OFR2 gives Zn2Si (No. 225) a DOS within ~0.4 eV of EF of 0.218 states/eV per atom.
r2SCAN gives Zr8MnNi (C2/m) (2 + 2 superlattice) a DOS within ~0.4 eV of EF of 1.023 states/eV per atom.
PBEsol+D3(BJ) gives MoSi2-type Au2Al (I4/mmm) a DOS within ~0.4 eV of EF of 0.237 states/eV per atom.
r2SCAN predicts that LuScMn2Ru2Si2Ge2 (No. 21) (superlattice with 1/1 periodicity) has a DOS within ~0.4 eV of EF of 0.365 states/eV per atom, an electron spin polarization in an energy window around EF of 11.84 % and a largest local spin magnetic moment μ_spin of 3.170 Bohr magnetons.
r2SCAN-L gives Ni6SnSb (P-3m1) (2 + 2 superlattice) a DOS within ~0.4 eV of EF of 0.787 states/eV per atom.
PBEsol predicts that TiMnV4Mo2 (Pmmn) (2 + 2 superlattice) has a DOS within ~0.4 eV of EF of 1.063 states/eV per atom.
PBEsol gives SnSb (tin antimonide) (No. 51) (superlattice with 1/1 periodicity) a DOS within ~0.4 eV of EF of 0.469 states/eV per atom.
vdW-DF-cx gives Mo2Ni3Pt3 (No. 166) (superlattice with 1/1 periodicity) a DOS within ~0.4 eV of EF of 1.323 states/eV per atom and an electron spin polarization in an energy window around EF of 9.47 %.
MGGAC predicts that TiSeS (No. 160) (superlattice with 2/2 periodicity) has a DOS within ~0.4 eV of EF of 0.264 states/eV per atom.
WC predicts that Ni4In3Sn3 (P2/c) (2 + 2 superlattice) has a DOS within ~0.4 eV of EF of 0.417 states/eV per atom.
PBEsol predicts that W2RhCo (No. 123) has a DOS within ~0.4 eV of EF of 0.704 states/eV per atom.
PBEsol predicts that CrAu5 (No. 65) has a DOS within ~0.4 eV of EF of 0.469 states/eV per atom, an electron spin polarization in an energy window around EF of 20.68 % and a largest local spin magnetic moment μ_spin of 3.573 Bohr magnetons.
BEEF-vdW gives ZnGaPO (Pmc21) a DOS within ~0.4 eV of EF of 0.118 states/eV per atom.
WC predicts that Co3Ru3Al5Ge (No. 35) (superlattice with 1/1 periodicity) has a DOS within ~0.4 eV of EF of 0.533 states/eV per atom.
PBEsol gives Zr2CuRh (No. 65) (superlattice with 2/2 periodicity) a DOS within ~0.4 eV of EF of 0.901 states/eV per atom, an electron spin polarization in an energy window around EF of -0.18 % and a largest local spin magnetic moment μ_spin of 0.021 Bohr magnetons.
LDA+SOC gives TiCr2 (Fd-3m) a DOS within ~0.4 eV of EF of 0.691 states/eV per atom.